When monoclinic ordered Al0.25In0.5Ga0.25Te0.5Se0.5 (space group C2, #5) is calculated with MACE-MPA-0 (machine-learned potential), the highest zone-centre vibration of the computed cell is 212.1 cm⁻¹.

We ran DFT (LDA) on the (010) surface plane of monoclinic Sc2AlIn3N6 (space group C2/m, #12) (14.3 Å thin film) and found that its surface energy is 2.1 J/m2.

We ran DFT (PBEsol) on monoclinic ScAl2In3N6 (space group C2/m, #12) and found that its hole mass (harmonic mean over directions) is 0.515 m_e, its shear modulus (Hill average) is 123.6 GPa and its Young's modulus (Hill average) is 309.6 GPa.

When rock salt CsF (space group Fm-3m, #225) is calculated with HSE06@PBE, the calculated widest gap near the Fermi level is 7.270 eV and the calculated gap between filled and empty levels is 7.270 eV. When it is measured, the band gap is 10.0 eV.